Within SevenNet-0 (machine-learned potential), monoclinic ordered Sn0.75Ge0.25O (Cm) (remark: doubtful: it includes the strain energy of another functional's geometry) is found to have a formation energy of -1.25 eV per atom.
Within PET-OMat-S (machine-learned potential), rhombohedral ordered RuGe0.25Si0.75 (R3) (-4.5% isotropic strain within the (0001) plane) is found to have an energy relative to the unstrained cell of 69.66 meV/atom and a mean in-plane stress, positive in tension of -18.96 GPa.